DFT results

YAu3O3 (R-3c, No. 167) by DFT (r2SCAN) => volume 16.5 Å³/atom